Computed values

[r2SCAN+rVV10] tetragonal TlK2Cl3 (No. 123): enthalpy of formation = -1.91 eV per atom
[r²SCAN] monoclinic BaB2O4H2 (No. 12): enthalpy of formation = -1.97 eV per atom
[r2SCAN+rVV10] trigonal Zr2PdSe2S4 (No. 164): enthalpy of formation = -1.29 eV per atom
[r²SCAN] cubic RhH (No. 216): enthalpy of formation = 0.07 eV per atom
[r²SCAN] cubic MgBa (No. 221): enthalpy of formation = -0.05 eV per atom
[r2SCAN+rVV10] trigonal VSnRbO4 (No. 143): enthalpy of formation = -2.21 eV per atom
[r2SCAN+D4] monoclinic H2F5Cl (No. 8): enthalpy of formation = -1.15 eV per atom
[r²SCAN] cubic Na4IBr3 (No. 221): enthalpy of formation = -1.71 eV per atom
[r2SCAN+rVV10] H20Si17O7F14 (P1): enthalpy of formation = -1.55 eV per atom
[r²SCAN] stephanite (Ag5SbS4): enthalpy of formation = -0.18 eV per atom
[r²SCAN] AlTaO4 (C2/m): enthalpy of formation = -3.20 eV per atom
[r²SCAN] tetragonal SrZrO3 (I4/mcm): enthalpy of formation = -3.58 eV per atom [expt.: SrZrO3 (Pnma): formation enthalpy -422.6 kcal/mol, or -3.665 eV/atom (298 K)]
[r2SCAN+rVV10] Zr3O (R-3c): enthalpy of formation = -1.55 eV per atom
[r²SCAN] tetragonal SnIn2Yb (No. 123): enthalpy of formation = -0.47 eV per atom
[r²SCAN] ScP2O6F (I-42d): enthalpy of formation = -2.90 eV per atom
[r²SCAN] tetragonal CaGaCH (No. 129): enthalpy of formation = -0.03 eV per atom
[r²SCAN] rhombohedral Na2GeB2O6 (No. 166): enthalpy of formation = -2.22 eV per atom
[HSE] monoclinic InGaO3 (C2/m): enthalpy of formation = -1.80 eV per atom
[r2SCAN+rVV10] orthorhombic BiMgO4B (No. 60): enthalpy of formation = -2.32 eV per atom
[r²SCAN] BaBi2O4 (C2/m): enthalpy of formation = -1.83 eV per atom
[r²SCAN] cubic TlLi2Sb (No. 225): enthalpy of formation = -0.47 eV per atom
[GGA-PBEsol] hexagonal Al3Sc3LiGe2 (No. 189): enthalpy of formation = -0.59 eV per atom
[r2SCAN+rVV10] monoclinic Ge2OCl2 (No. 12): enthalpy of formation = -1.06 eV per atom
[r²SCAN] LiZr2S4 (Fd-3m): enthalpy of formation = -1.80 eV per atom